DFT results

crystal  space group  theory  remark  LaAlSe₂–LaAlS₂ mixing energy (Pmn21 endmembers as reference) [meV atom⁻¹]
Al₂La₂Se₃S  #6  HISS  doubtful: the cell and its end members may not have kept one structure  10.68